compound & space group & system & method & remark & result \\
\hline
zincblende GaP & - & Te-on-P substitution paired with a Zn-on-Ga substitution, charge 0, atom: Zn with 3 P at 2.32 Å and 1 Te at 2.65 Å, part of the defect & HSE06 ΔSCF on r²SCAN geometries & such values missed their lab check, which had only other elements; one k-point can split like atoms by about 0.3 eV & Zn 2p binding energy minus that of zinc substituting for gallium in charge state -1 0.57 eV \\
gaseous Cu(CO)3 & - & name: tricarbonylcopper & binary-encounter-Bethe (BEB) theory on G0W0 levels//ωB97X-D3(BJ) & not checked against measurements & peak value of the total electron ionisation cross-section Q$_{ion}$ 12.8 Å²; energy of the electron-impact ionisation cross-section maximum 98 eV \\
hydrogen interstitial defect in amorphous In-Sn-Zn oxide of metal composition In:Sn:Zn = 1:1:1 & - & sample mean & HSE06 (relaxed in HSE06) + transition-state theory with r²SCAN prefactors & a learned potential made the glass; the activation energy is too high, to judge by measurements on In-Ga-Zn oxides & log10 diffusion coefficient (cm²/s) of the defect with charge +1 at T = 100 °C -19.3; log10 diffusion coefficient (cm²/s) of the defect with charge +1 at T = 200 °C -15.6; log10 diffusion coefficient (cm²/s) of the defect with charge +1 at T = 300 °C -13.2; log10 diffusion coefficient (cm²/s) of the defect with charge +1 at T = 400 °C -11.5 \\
cubic Ni$_{3}$Si & Pm-3m & solute Be atoms, chemical-potential range limited by precipitation of the pure elements or by vacancies forming spontaneously, without other compounds as competing phases & PBEsol on r²SCAN geometries & not checked against measurements & equilibrium activation energy for diffusion by the interstitial mechanism, relative to its most stable site (Ni-rich limit) 3.77 eV; equilibrium activation energy for diffusion by the interstitial mechanism, relative to its most stable site (Si-rich limit) 4.00 eV \\
amorphous form of In$_{2}$O$_{3}$ & - & O atom (bonded to 4 In; 3.77 Å from the defect) at interstitial H (charge -1; as H on metal; nearest metals In at 1.9 Å, In at 2.0 Å, In at 2.8 Å, In at 3.0 Å and In at 3.3 Å) & r2SCAN meta-GGA & not checked against measurements; a learned potential made the glass; usually not the lowest form at this charge; without the cell's charged background, about 0.2 eV higher per unit of positive charge; with the core hole its sign may differ & initial-state O 1s binding energy relative to the average for oxygen in the defect-free film 0.54 eV; defect-induced initial-state shift in the O 1s binding energy of the same atom -0.15 eV \\
Be/Zr co-doped rocksalt GaN with 16.7% Be and 16.7% Zr on the cation sites & - & relaxed lattice parameters and positions (zero stress), one Ga$_{32}$Be$_{8}$Zr$_{8}$N$_{48}$ SQS, no configurational averaging & r²SCAN+rVV10 & - & V/N$_{cation}$ 20.14 Å³ \\
hexagonal VN & P-6m2 & diffusion of interstitial Ag & RPBE on r²SCAN geometries & not checked against measurements; a lower path may be missing & activation energy for migration in three dimensions 1.31 eV; solution energy at the highest saddle point, relative to bulk Ag 15.79 eV; E$_{m}$ for the direct interstitial mechanism, solute never residing on a host site 1.25 eV \\
Pt(CH$_{3}$)(OH)(CO)$_{2}$···H$_{2}$O precursor complex on the gas-phase protolysis pathway to Pt(OH)$_{2}$(CO)$_{2}$ + CH$_{4}$ & - & spin singlet & ωB97X-D3(BJ) & - & platinum–carbon distance for the bond that the reaction cleaves 2.06 angstrom; Mayer bond order of the Pt–C bond broken in the reaction 0.90; hydrogen–oxygen distance for the bond that the reaction cleaves 0.98 angstrom; Mayer bond order of the H–O bond broken in the reaction 0.96; Pt–O separation for the bond created by the reaction 3.48 angstrom; Pt–O Mayer BO (bond made in the reaction) 0.00 \\
low-cristobalite SiO$_{2}$(101) carrying 4.9 single (Q³) SiOH groups per 100 Å² & - & reaction O-SiI3* + H2O → O-SiI2(OH)* + HI (co-reactant's ligand exchange; following O-H* + SiI4 → O-SiI3* + HI; the grafted Si is bonded to one O of the surface), lateral cell size 1.63 nm² & r²SCAN+rVV10 & - & calculated band gap of the thin slab before the reaction step (surface states included) 4.09 eV; calculated E$_{gap}$ (thin slab, incl. surface states, TS) 2.89 eV; calculated HOMO–LUMO gap of the thin slab after reaction (including surface states, any gaseous by-product removed) 4.95 eV \\
amorphous In-Ga-Zn oxide (In:Ga:Zn = 1:4:1) & - & O atom (bonded to 1 In and 2 Ga; 3.46 Å from the defect) at interstitial H (charge -1; as a hydroxyl; nearest metals Ga at 2.5 Å, Ga at 2.6 Å, In at 2.8 Å, Ga at 2.8 Å and Ga at 3.6 Å) & r2SCAN meta-GGA & not checked against measurements; a learned potential made the glass; metals trap two of the electrons, and in HSE06 such forms are almost never as stable as charge +1; without the cell's charged background, about 0.2 eV higher per unit of positive charge; with the core hole its sign may differ & initial-state O 1s binding energy relative to the average for oxygen in the defect-free film -0.12 eV; defect-induced initial-state shift in the O 1s binding energy of the same atom 0.03 eV \\
amorphous MgSiO$_{3}$ network & - & reaction Mg-O + HCl → Mg-Cl + H-O of one molecule with one Mg-O bond, a single bond of length 3.71 Å selected for low TS energy, target Mg bound to 5 O, departing O bound to 2 Si plus 1 Mg at 66°, 116° and 143° from the bond & PBE0-D3(BJ) on r²SCAN+rVV10 geometries & a learned potential made the glass; the molecule falls apart with no barrier; the attacked bond doesn't fully break & calculated Γ-point band gap of the product supercell 6.33 eV \\
the reaction Ru(C6H6)(chd)* + O* → Ru(cyclo[CCHCHCHCHCH])(chd)* + OH* on Ru(10-11) & - & chd: 1,3-cyclohexadiene & rev-vdW-DF2 & this method puts whole depositions too far uphill; an adsorbate's ring lies on the surface, and has nearly left its metal & energy of reaction with all species adsorbed separately -2.57 eV \\
cluster of 4 Bi atoms on adsorbate-free Ge(100) in the p(2×2) buckled-dimer reconstruction & - & minimum-energy configuration found, non-reacted with the surface & rev-vdW-DF2 & the same calculation in r2SCAN+rVV10 missed its lab check & binding energy per atom relative to free atoms (positive = bound) 3.05 eV; dissociation energy into adsorbed 2-atom and 2-atom clusters 0.12 eV \\
a-HfO$_{2}$-coated WSe$_{2}$ monolayer & - & O atom (bonded to 2 Hf at 1.93 to 1.98 Å with an angle of 109°; 3.0 Å from the defect's centre; 1.2 Å into the amorphous HfO2 from the interface) at an O dangling bond (backed by one Hf) with Cl in place of the O (charge 0; 1.2 Å into the amorphous HfO2 from the interface) in a stack & r²SCAN ΔSCF on HSE06+D3(BJ) geometries & atoms' shifts narrowly missed their lab check; one small model of the interface & O 1s XPS peak shift toward higher binding energy from the average position inside the amorphous HfO$_{2}$ before the defect is introduced -0.93 eV \\
c-BN & - & N self-interstitial, charge +1, D2d symmetry, atom: the defect's N, with 1 N and 2 B as neighbours & r2SCAN meta-GGA & - & Einstein frequency along the stiffest axis (all other atoms fixed) 1281 cm^-1; Einstein wavenumber along the intermediate principal axis (all other atoms fixed) 890 cm^-1; Einstein-oscillator wavenumber ν̃_E for one atom vibrating along its axis of smallest force constant in an otherwise rigid lattice 561 cm^-1 \\
zinc-blende GaAs & F-43m & interstitial Ti, charge +1, 3 unpaired electrons, no free-carrier scattering, 1e20 defects/cm³ & HSE06 (partly with r²SCAN force constants) + T-matrix and Boltzmann transport & the same calculation in r2SCAN missed its lab check on dopants that give free carriers; the defect's scattering is probably a little low; leaves out scattering by the defect's spin or reorientation & relative decrease in lattice thermal conductivity κ$_{L}$ at 300 K 33 %; Δ(1/κ) at 300 K 11 m K/kW \\
the reaction Ni(CH2CHCH2)(Cp)* → Ni(Cp)* + CH2CHCH2* on Si-terminated NiSi2(111) precovered with 2.6 N(CH3)2 per nm² & - & 1.15 nm² cell & harmonic transition-state theory on optB88-vdW//rev-vdW-DF2 & the same calculation in rev-vdW-DF2 missed its lab check on clean surfaces' barriers; may be too fast, as any rise to the separated fragments isn't counted & log10 of the forward rate coefficient in s⁻¹ at 200 °C 10.9; log10 of the forward rate coefficient in s⁻¹ at 300 °C 11.4; log10 of the forward rate coefficient in s⁻¹ at 400 °C 11.8; log10 of the reactive uptake coefficient at 300 °C, excluding site blocking by the layer 0.0 \\
tetragonal SrTiO$_{3}$ & - & Os-on-Ti substitution, charge -1, spin 1/2, about C4h symmetry, nucleus: O with 1 Ti at 1.90 Å, 1 Os at 1.99 Å and 2 Sr at 2.70 Å, 1.99 Å from the atom with the most spin, mean of 4 alike & r²SCAN on HSE06 geometries & some of the distortion may be the host's own; in a test radical the isotropic part was over 25% off the all-electron value & ¹⁷O isotropic hyperfine coupling constant -6.53 MHz; electron–nuclear dipolar coupling constant T for ¹⁷O (A∥ = A$_{iso}$ + 2T) -7.11 MHz \\
amorphous indium gallium zinc oxide with an atomic ratio of In:Ga:Zn = 1:3:6 & - & Zn atom (bonded to 4 O; 3.28 Å from the defect) at an O vacancy with one H 4.0 Å away (charge -1; as H on metal; the missing O was bonded to 2 Ga and 2 Zn; the metals nearest to the vacant site are Ga at 1.3 Å, Zn at 1.8 Å, Zn at 2.0 Å, Zn at 3.1 Å and Ga at 3.6 Å) & LAK on r²SCAN geometries & such values missed their lab check; a learned potential made the glass; metals trap two of the electrons, and in HSE06 such forms are almost never as stable as charge +1; includes a lasting rearrangement of the glass & ⁶⁷Zn quadrupole coupling constant (C_Q) 10.2 MHz \\
amorphous indium gallium zinc oxide with an atomic ratio of In:Ga:Zn = 2:3:1 & - & O atom (bonded to 1 In and 2 Ga; 2.67 Å from the defect) at an O vacancy (charge 0; the missing O was bonded to 2 In and 1 Ga; nearest metals Ga at 1.5 Å, In at 1.7 Å, In at 2.5 Å, Ga at 2.8 Å and Zn at 3.1 Å) & r2SCAN meta-GGA & not checked against measurements; a learned potential made the glass; with the core hole its sign may differ & initial-state O 1s binding energy relative to the average for oxygen in the defect-free film 0.40 eV; defect-induced initial-state shift in the O 1s binding energy of the same atom -0.10 eV \\
the gas-phase protolysis TaCp(CO)4 + N2H4 → Ta(NH2NH)(CO)4 + CpH & - & - & ωB97X-D3(BJ) & - & entropy of the singlet transition state relative to the separated reactants at 298 K and 1 bar -182.8 J/(mol K); ZPE contribution to ΔH‡ relative to the separated reactants on the singlet surface -9.5 kJ/mol \\
cubic Ni$_{3}$Al & Pm-3m & one He atom captured by the Ni monovacancy & RPBE on rescaled r²SCAN geometries & not checked against measurements; run without spin, though r2SCAN would give the crystal moments & log10 of the vacancy concentration per host atom required to trap 50% of the He at 100 °C -31.0; log10 of the vacancy concentration per host atom required to trap 50% of the He at 400 °C -17.2; log10 of the vacancy concentration per host atom required to trap 50% of the He at 800 °C -10.7 \\
monoclinic HfO$_{2}$ & P2$_{1}$/c & Si-on-Hf substitution paired with a vacant O site, at the O site with 3 Hf neighbors (average distance 2.08 Å), spin moment 0 μB in the -2 charge state and 1 μB in the -3 charge state, with the -3 charge state in a metastable structure & r2SCAN meta-GGA & it has rearranged away from the named sites; one charge is never the lowest (negative U); this method missed its lab check & ε(-2/-3) − E$_{v}$ 4.58 eV; E$_{c}$ − ε(-2/-3) 0.00 eV \\
adsorbate-free Cu(111) & - & band of the skeletal bend at CH bonded to two C (mixed with the bend of CH bonded to two C and Cu; C-C stretch of CH bonded to two C; the 2nd highest in wavenumber of 5 such; one mode per cell) at the reacting site after the step aniline → NHPh* + H* (aniline dissociates at a bond to H), A$_{cell}$ = 0.9 nm² & r²SCAN+rVV10 & not checked against measurements; the product may have lower forms & IR intensity per cell with the field normal to the surface 0.5 km/mol \\
amorphous Si$_{2}$N$_{2}$O (NH$_{2}$: 1.7 nm⁻², OH: 3.4 nm⁻², NH: 3.4 nm⁻²) & - & Hf atom (bonded to 4 N, and to O of the surface) of intact adsorbed Hf(NMe2)4, θ = 0.85 nm⁻² & HSE06 ΔSCF on r²SCAN+rVV10 geometries & not checked against measurements; one small patch, and a learned potential made the glass; the surface is metastable, as it has a lower form; less sure for a transition metal in a compound & ΔBE(Hf 4f7/2) vs. Hf bound to 4 N in Hf(NMe2)4(g) 0.09 eV \\
hexagonal Ti$_{5}$Si$_{3}$ & P6$_{3}$/mcm & solute Ge atoms, chemical-potential range limited by precipitation of the pure elements or by vacancies forming spontaneously, without other compounds as competing phases & optB86b-vdW on r²SCAN geometries & the same calculation in r2SCAN missed its lab check; this route is in doubt & equilibrium E$_{a}$ for Ti-vacancy-assisted diffusion from the ground-state site, Ti-rich 8.86 eV; activation energy for Ti-vacancy-mediated diffusion at equilibrium under Si-rich conditions, referenced to the most stable site 4.75 eV \\
diamond cubic Si & Fd-3m & In on Si's site next to Se on Si's site, in its lowest form at each charge & HSE06 hybrid DFT & - & Fermi level above E$_{V}$ at which the stable charge state changes between +1 and 0, for a hydrostatic volume change of -1.5% 0.920 eV; Fermi level above E$_{V}$ at which the stable charge state changes between +1 and 0, for a hydrostatic volume change of +1.5% 0.934 eV; defect level (+1/0) above E$_{v}$ with -2% biaxial strain in the (001) plane, in the energetically preferred orientation 0.788 eV; defect level (+1/0) above E$_{v}$ with +2% biaxial strain in the (001) plane, in the energetically preferred orientation 0.734 eV; defect level E(+1/0) − E$_{v}$ in the most stable orientation, uniaxially stressed along [110] to -1% strain 0.834 eV; defect level E(+1/0) − E$_{v}$ in the most stable orientation, uniaxially stressed along [110] to +1% strain 0.866 eV \\
F-43m phase of BAs with Zn-for-B substitution at 6.25% of the B positions (doping level 2.3×10²¹ cm⁻³) & - & non-SOC calculation, ordered array of neutral impurities, host at its undoped r2SCAN lattice constants & HSE06 on r²SCAN geometries & this method missed its lab check & calculated E$_{g}$(charged) − E$_{g}$(neutral) for the undoped host with as many holes in jellium -0.035 eV; hole optical effective mass (undoped host, same hole concentration, jellium background) 0.374 m₀; unscreened plasmon energy of the undoped host at matched hole density in a homogeneous neutralizing background 2.90 eV \\
cubic PtAl$_{2}$ & Fm-3m & Li diffusing by the vacancy mechanism, Al-site substitutional–vacancy pair, vacancy also on the Al site & r2SCAN meta-GGA & not checked against measurements & impurity–vacancy binding energy (positive if attractive) 0.00 eV \\
oxygen vacancy near the a-La$_{2}$O$_{3}$/a-HfO$_{2}$ interface & - & 5.8 Å into a-La$_{2}$O$_{3}$ from interface 2, 4 La neighbors (E$_{F}$ = E$_{VBM}$ of a-La$_{2}$O$_{3}$, μ set by O$_{2}$ molecules) & HSE06 hybrid DFT & one site in one model; not converged with the cell's size; not checked against measurements & defect formation energy in charge state +1 2.42 eV \\
wurtzite GaN & P6$_{3}$mc & Ca-on-Ga substitution paired with the H interstitial, charge +1, spin 1/2, about C1 symmetry, nucleus: Ga with 4 N at 1.91 to 1.98 Å, 1.98 Å from the atom with the most spin & r²SCAN on HSE06 geometries & - & ⁶⁹Ga quadrupole coupling constant 18.9 MHz; Voronoi spin population of the atom -0.005 electrons \\
freestanding (100)-oriented HfO$_{2}$ thin film 6 cation layers thick, cut from the ferroelectric orthorhombic Pca2_1 phase & - & P ∥ c, bare 1×2 slab cell, 1 Mg-for-Hf substitution(s) and 1 O vacancy per 51 Å², dopants mid-film & one-shot HSE06 on r²SCAN+rVV10 orbitals and geometries & not checked against measurements; the doped film is only metastable; includes a rearrangement of a face & solution energy of Mg taking up rock-salt MgO and giving off monoclinic HfO$_{2}$ 1.493 eV per Mg \\